First-principles data

gas-phase oxidative addition of SiHCl3 to MoCl4 to form MoH(SiCl3)Cl4 / r2SCAN-D4//ωB97X-D3(BJ) (remark: the same calculation in ωB97M-V missed its lab check on transition metals' reaction enthalpies) / heat of reaction ΔH at 298 K 118.5 kJ mol⁻¹
the gas-phase protolysis AlF2I + HI → AlFI2 + HF / PBE0-D3(BJ)//ωB97X-D3(BJ) / heat of reaction ΔH at 298 K 26.4 kJ mol⁻¹